{"compound": "CHCHO* → C2H2* + O* on Ir(211)", "method": "harmonic transition-state theory on optB88-vdW//rev-vdW-DF2", "remark": "the same calculation in rev-vdW-DF2 missed its lab check on barriers", "decadic logarithm of the forward rate coefficient in s⁻¹ at 200 °C": 1.8, "decadic logarithm of the forward rate coefficient in s⁻¹ at 300 °C": 3.6, "decadic logarithm of the forward rate coefficient in s⁻¹ at 400 °C": 5.0, "base-10 logarithm of the per-site reverse rate constant in s⁻¹ at 300 °C and unit coverages": -1.3}
{"compound": "F atom transfer from adsorbed SiH2F2 to the Si-terminated CoSi2(111) surface, leaving SiH2F*", "method": "harmonic transition-state theory on rev-vdW-DF2", "remark": "this method missed its lab check on barriers", "decadic logarithm of the forward rate coefficient in s⁻¹ at 200 °C": 2.6, "decadic logarithm of the forward rate coefficient in s⁻¹ at 300 °C": 4.2, "decadic logarithm of the forward rate coefficient in s⁻¹ at 400 °C": 5.3, "base-10 logarithm of the per-site reverse rate constant in s⁻¹ at 300 °C and unit coverages": 1.7, "log10 of the reactive uptake coefficient per gas-surface collision at T = 300 °C": -9.3}
{"compound": "reaction Ru(Cp)* → Ru* + (Cp)* on Ru(10-15)", "method": "harmonic transition-state theory on optB88-vdW//rev-vdW-DF2", "remark": "the same calculation in rev-vdW-DF2 missed its lab check on barriers", "decadic logarithm of the forward rate coefficient in s⁻¹ at 200 °C": 2.6, "decadic logarithm of the forward rate coefficient in s⁻¹ at 300 °C": 4.4, "decadic logarithm of the forward rate coefficient in s⁻¹ at 400 °C": 5.8, "base-10 logarithm of the per-site reverse rate constant in s⁻¹ at 300 °C and unit coverages": 6.8}
{"compound": "reaction Ti(N(CH3)2)2* → Ti(N(CH3)2)* + N(CH3)2* on Si-terminated C54-TiSi2(111)", "method": "harmonic transition-state theory on r2SCAN+rVV10//rev-vdW-DF2", "remark": "the same calculation in rev-vdW-DF2 missed its lab check on barriers", "decadic logarithm of the forward rate coefficient in s⁻¹ at 200 °C": 11.4, "decadic logarithm of the forward rate coefficient in s⁻¹ at 300 °C": 11.8, "decadic logarithm of the forward rate coefficient in s⁻¹ at 400 °C": 12.1, "base-10 logarithm of the per-site reverse rate constant in s⁻¹ at 300 °C and unit coverages": 9.8}
{"compound": "Pt(CH3)(CO)2* → Pt(CH3)(CO)* + CO* on Si-terminated PtSi(011) (lattice parameters b < a < c)", "method": "harmonic transition-state theory on RPBE//rev-vdW-DF2", "decadic logarithm of the forward rate coefficient in s⁻¹ at 200 °C": 10.1, "decadic logarithm of the forward rate coefficient in s⁻¹ at 300 °C": 10.7, "decadic logarithm of the forward rate coefficient in s⁻¹ at 400 °C": 11.1}
{"compound": "the reaction BF3* → BF2* + F* on Rh(211)", "method": "harmonic transition-state theory on r2SCAN+rVV10//rev-vdW-DF2", "remark": "the same calculation in rev-vdW-DF2 missed its lab check on barriers; the slab's lower magnetic state isn't used", "decadic logarithm of the forward rate coefficient in s⁻¹ at 200 °C": 6.0, "decadic logarithm of the forward rate coefficient in s⁻¹ at 300 °C": 6.9, "decadic logarithm of the forward rate coefficient in s⁻¹ at 400 °C": 7.6, "base-10 logarithm of the per-site reverse rate constant in s⁻¹ at 300 °C and unit coverages": 8.2, "log10 of the reactive uptake coefficient per gas-surface collision at T = 300 °C": -4.5}
{"compound": "reaction CH3C(CH3)N* + O* → CH3C(CH2)N* + OH* on the Mo(321) surface", "method": "harmonic transition-state theory on r2SCAN+rVV10//rev-vdW-DF2", "remark": "the same calculation in rev-vdW-DF2 missed its lab check on barriers", "common logarithm of the rate constant of the forward reaction in s⁻¹ per site, at 200 °C and unit coverages": 2.0, "common logarithm of the rate constant of the forward reaction in s⁻¹ per site, at 300 °C and unit coverages": 3.8, "common logarithm of the rate constant of the forward reaction in s⁻¹ per site, at 400 °C and unit coverages": 5.1, "base-10 logarithm of the per-site reverse rate constant in s⁻¹ at 300 °C and unit coverages": 3.4}
{"compound": "Al(C2H5)2Cl* → Al(C2H5)2* + Cl* on Al/Ir-terminated IrAl(110)", "method": "harmonic transition-state theory on RPBE//rev-vdW-DF2", "decadic logarithm of the forward rate coefficient in s⁻¹ at 200 °C": 9.3, "decadic logarithm of the forward rate coefficient in s⁻¹ at 300 °C": 9.8, "decadic logarithm of the forward rate coefficient in s⁻¹ at 400 °C": 10.3, "base-10 logarithm of the per-site reverse rate constant in s⁻¹ at 300 °C and unit coverages": 11.4, "log10 of the reactive uptake coefficient per gas-surface collision at T = 300 °C": -3.0}
{"compound": "Mo(CH3NCH2)* ⟶ Mo* + CH3NCH2* dissociation on the Si-terminated (112) facet of MoSi2 (tetragonal phase)", "method": "harmonic transition-state theory on r2SCAN+rVV10//rev-vdW-DF2", "remark": "the same calculation in rev-vdW-DF2 missed its lab check on barriers; no saddle was found on the path", "decadic logarithm of the forward rate coefficient in s⁻¹ at 200 °C": -2.3, "decadic logarithm of the forward rate coefficient in s⁻¹ at 300 °C": 0.7, "decadic logarithm of the forward rate coefficient in s⁻¹ at 400 °C": 2.8, "base-10 logarithm of the per-site reverse rate constant in s⁻¹ at 300 °C and unit coverages": 8.1}
{"compound": "reaction Co(acac)* → Co* + acac* on Al/Co-terminated CoAl(110)", "system": "acac: acetylacetonate", "method": "harmonic transition-state theory on RPBE//rev-vdW-DF2", "remark": "the program warned about an electronic state; may include the slab's own magnetism; DFT didn't follow the whole path", "decadic logarithm of the forward rate coefficient in s⁻¹ at 200 °C": 5.9, "decadic logarithm of the forward rate coefficient in s⁻¹ at 300 °C": 7.3, "decadic logarithm of the forward rate coefficient in s⁻¹ at 400 °C": 8.3}
{"compound": "reaction of adsorbed IrCl(CO)3 with adsorbed SiI3 to give adsorbed Ir(CO)3 and SiClI3 on silicon-terminated IrSi(011) (lattice constants b < a < c)", "method": "harmonic transition-state theory on optB88-vdW//rev-vdW-DF2", "remark": "the same calculation in rev-vdW-DF2 missed its lab check on barriers; further bonds break past the saddle", "common logarithm of the rate constant of the forward reaction in s⁻¹ per site, at 200 °C and unit coverages": 1.3, "common logarithm of the rate constant of the forward reaction in s⁻¹ per site, at 300 °C and unit coverages": 3.2, "common logarithm of the rate constant of the forward reaction in s⁻¹ per site, at 400 °C and unit coverages": 4.5, "base-10 logarithm of the per-site reverse rate constant in s⁻¹ at 300 °C and unit coverages": 13.1}
{"compound": "CH3CH2CH2CH3* → CH3CH2CH2CH2* + H* on N/Ti-terminated TiN(100)", "method": "harmonic transition-state theory on rev-vdW-DF2", "remark": "this method missed its lab check on barriers", "decadic logarithm of the forward rate coefficient in s⁻¹ at 200 °C": -2.9, "decadic logarithm of the forward rate coefficient in s⁻¹ at 300 °C": -0.4, "decadic logarithm of the forward rate coefficient in s⁻¹ at 400 °C": 1.4, "base-10 logarithm of the per-site reverse rate constant in s⁻¹ at 300 °C and unit coverages": 8.8, "log10 of the reactive uptake coefficient per gas-surface collision at T = 300 °C": -12.6}
{"compound": "the reaction CH3CHCHN(CH3)CH3* → N(CH3)2* + CH3CHCH* on Ni/Si-terminated NiSi(111)", "method": "harmonic transition-state theory on optB88-vdW//rev-vdW-DF2", "remark": "the same calculation in rev-vdW-DF2 missed its lab check on barriers", "decadic logarithm of the forward rate coefficient in s⁻¹ at 200 °C": 6.1, "decadic logarithm of the forward rate coefficient in s⁻¹ at 300 °C": 7.5, "decadic logarithm of the forward rate coefficient in s⁻¹ at 400 °C": 8.5, "base-10 logarithm of the per-site reverse rate constant in s⁻¹ at 300 °C and unit coverages": -3.7, "log10 of the reactive uptake coefficient per gas-surface collision at T = 300 °C": 0.0}
{"compound": "loss of N(CH3)3 from surface-bound AlH3(N(CH3)3), giving AlH3* + N(CH3)3*, on Al/Sc-terminated Al3Sc(111)", "method": "harmonic transition-state theory on rev-vdW-DF2", "remark": "this method missed its lab check on barriers; it probably has a faster way to split", "decadic logarithm of the forward rate coefficient in s⁻¹ at 200 °C": 7.0, "decadic logarithm of the forward rate coefficient in s⁻¹ at 300 °C": 8.2, "decadic logarithm of the forward rate coefficient in s⁻¹ at 400 °C": 9.0, "base-10 logarithm of the per-site reverse rate constant in s⁻¹ at 300 °C and unit coverages": 7.0, "log10 of the reactive uptake coefficient per gas-surface collision at T = 300 °C": 0.0}
{"compound": "reaction Al(CH3CH(CH2)CH3)(Me-amd)* → Al(CH3CH(CH2)CH3)* + Me-amd* on Al-terminated RuAl(100)", "system": "Me-amd: N,N'-dimethylacetamidinate", "method": "harmonic transition-state theory on rev-vdW-DF2", "remark": "this method missed its lab check on barriers", "decadic logarithm of the forward rate coefficient in s⁻¹ at 200 °C": 6.5, "decadic logarithm of the forward rate coefficient in s⁻¹ at 300 °C": 7.9, "decadic logarithm of the forward rate coefficient in s⁻¹ at 400 °C": 8.9}
{"compound": "elementary step NH* → H* + N* on the Ru/Si-terminated (110) surface of RuSi in the CsCl structure", "method": "harmonic transition-state theory on RPBE//rev-vdW-DF2", "decadic logarithm of the forward rate coefficient in s⁻¹ at 200 °C": -0.4, "decadic logarithm of the forward rate coefficient in s⁻¹ at 300 °C": 2.0, "decadic logarithm of the forward rate coefficient in s⁻¹ at 400 °C": 3.7, "base-10 logarithm of the per-site reverse rate constant in s⁻¹ at 300 °C and unit coverages": 6.3}
{"compound": "HCHO* → HCO* + H* on W(110)", "method": "harmonic transition-state theory on r2SCAN+rVV10//rev-vdW-DF2", "remark": "the same calculation in rev-vdW-DF2 missed its lab check on barriers", "decadic logarithm of the forward rate coefficient in s⁻¹ at 200 °C": 10.5, "decadic logarithm of the forward rate coefficient in s⁻¹ at 300 °C": 11.0, "decadic logarithm of the forward rate coefficient in s⁻¹ at 400 °C": 11.4, "base-10 logarithm of the per-site reverse rate constant in s⁻¹ at 300 °C and unit coverages": 4.2, "log10 of the reactive uptake coefficient per gas-surface collision at T = 300 °C": 0.0}
{"compound": "reaction Ta((CH3)3CN)(N(CH3)2)3* → Ta((CH3)3CN)(CH3NCH2)(N(CH3)2)2* + H* on Al-terminated Al3Ta(110) precovered with 15.1 H per nm²", "system": "cell cross-section 1.86 nm^2", "method": "harmonic transition-state theory on rev-vdW-DF2", "remark": "this method missed its lab check on clean surfaces' barriers; may be too fast, as any rise to the separated fragments isn't counted", "decadic logarithm of the forward rate coefficient in s⁻¹ at 200 °C": -3.9, "decadic logarithm of the forward rate coefficient in s⁻¹ at 300 °C": -1.0, "decadic logarithm of the forward rate coefficient in s⁻¹ at 400 °C": 1.1, "log10 of the unblocked reaction probability per gas-surface encounter at 300 °C (no blocking by the layer)": -12.5}
{"compound": "dissociation of MoO2(NH)Cl2* into MoO2Cl2* and NH* on Mo/N-terminated β-Mo2N(001)", "method": "harmonic transition-state theory on rev-vdW-DF2", "remark": "this method missed its lab check on barriers", "decadic logarithm of the forward rate coefficient in s⁻¹ at 200 °C": -1.0, "decadic logarithm of the forward rate coefficient in s⁻¹ at 300 °C": 1.4, "decadic logarithm of the forward rate coefficient in s⁻¹ at 400 °C": 3.1, "base-10 logarithm of the per-site reverse rate constant in s⁻¹ at 300 °C and unit coverages": -10.7}
{"compound": "CH3* → CH2* + H* on the N-terminated ε-TaN(10-11) surface", "method": "harmonic transition-state theory on optB88-vdW//rev-vdW-DF2", "remark": "the same calculation in rev-vdW-DF2 missed its lab check on barriers", "decadic logarithm of the forward rate coefficient in s⁻¹ at 200 °C": 6.5, "decadic logarithm of the forward rate coefficient in s⁻¹ at 300 °C": 7.5, "decadic logarithm of the forward rate coefficient in s⁻¹ at 400 °C": 8.2, "base-10 logarithm of the per-site reverse rate constant in s⁻¹ at 300 °C and unit coverages": 2.4}
{"compound": "SiCl3OC(CH3)(CHC(CH3)(O))(a) fragmentation to acac(a) + SiCl3(a) on (011)-oriented, Si-terminated RhSi (MnP type, axes chosen so that b < a < c)", "system": "acac: acetylacetonate", "method": "harmonic transition-state theory on optB88-vdW//rev-vdW-DF2", "remark": "the same calculation in rev-vdW-DF2 missed its lab check on barriers; a lower, chelated state may have been missed", "decadic logarithm of the forward rate coefficient in s⁻¹ at 200 °C": -4.2, "decadic logarithm of the forward rate coefficient in s⁻¹ at 300 °C": -1.1, "decadic logarithm of the forward rate coefficient in s⁻¹ at 400 °C": 1.0}
{"compound": "H loss from SiH2I2* to give SiHI2* and H* on the Si-terminated (210) facet of TiSi (axis convention b < c < a)", "method": "harmonic transition-state theory on rev-vdW-DF2", "remark": "this method missed its lab check on barriers; it probably has a faster way to split", "decadic logarithm of the forward rate coefficient in s⁻¹ at 200 °C": 10.7, "decadic logarithm of the forward rate coefficient in s⁻¹ at 300 °C": 11.1, "decadic logarithm of the forward rate coefficient in s⁻¹ at 400 °C": 11.4, "log10 of the reactive uptake coefficient per gas-surface collision at T = 300 °C": 0.0}
{"compound": "the reaction Cu(C2H5)* → Cu* + C2H5* on Cu(111)", "method": "harmonic transition-state theory on optB88-vdW//rev-vdW-DF2", "remark": "the same calculation in rev-vdW-DF2 missed its lab check on barriers", "decadic logarithm of the forward rate coefficient in s⁻¹ at 200 °C": 6.6, "decadic logarithm of the forward rate coefficient in s⁻¹ at 300 °C": 7.6, "decadic logarithm of the forward rate coefficient in s⁻¹ at 400 °C": 8.2, "base-10 logarithm of the per-site reverse rate constant in s⁻¹ at 300 °C and unit coverages": 11.0}
{"compound": "CHCHCHCCH(a) → CHCHCH(a) + CHC(a) at the Si-terminated TaSi2(10-12) surface", "method": "harmonic transition-state theory on optB88-vdW//rev-vdW-DF2", "remark": "the same calculation in rev-vdW-DF2 missed its lab check on barriers", "decadic logarithm of the forward rate coefficient in s⁻¹ at 200 °C": -0.3, "decadic logarithm of the forward rate coefficient in s⁻¹ at 300 °C": 2.1, "decadic logarithm of the forward rate coefficient in s⁻¹ at 400 °C": 3.8, "base-10 logarithm of the per-site reverse rate constant in s⁻¹ at 300 °C and unit coverages": -4.2}